Computed values

Crystal; System; Functional; Remark; Thermodynamically stable charge state across the entire band gap of Si [e]
an O dangling bond (backed by one Si) with F in place of the O near the interface of SiO2 on Si(001) (model 3); 5.4 Å into the amorphous SiO2 from interface 1; DFT (r2SCAN); "one site in one model; shallow levels aren't counted"; 0.00
Si4O5N2 layer on Si(001); Si dangling bond (backed by three Si, a model of the Pb1 centre) with added Cl near the interface, at a depth of 1.1 Å in the Si from interface 2; HISS; "one site in one model; shallow levels aren't counted; a lower structure may be missing"; 0.00
Si dangling bond (backed by two Si and one O) with added OH near the interface of HfO2 on Si(001); depth 0.6 Å in the Si, lower (001) face against HfO2, interface 2; HISS; "one site in one model; shallow levels aren't counted; a lower structure may be missing"; 0.00
N vacancy with added H near the Si3N4/Si(001) interface; at a depth of 0.1 Å in the Si from interface 1; DFT (r2SCAN); "one site in one model; shallow levels aren't counted; includes a wider rearrangement of the stack"; 0.00
Si dangling bond (backed by two Si and one O) with added NH2 near the interface of HfO2/SiO2 on Si(001); d = 0.6 Å into Si, interface 1: upper Si(001)/SiO2; hybrid DFT (HSE06); "one site in one model; shallow levels aren't counted; a lower structure may be missing"; 0.00
near-interface Si DB (three Si back bonds) with extra F in Si2N2O/Si(001); at a depth of 1.0 Å in the Si from interface 2; HISS; "one site in one model; shallow levels aren't counted; a lower structure may be missing"; 0.00
an O vacancy near the interface of Al2O3 on Si(001); 0.2 Å into the amorphous Al2O3 from interface 1, the upper (001) face of Si against Al2O3, at a site bonded to 1 Al + 2 Si; TASK; "one site in one model; shallow levels aren't counted"; 0.00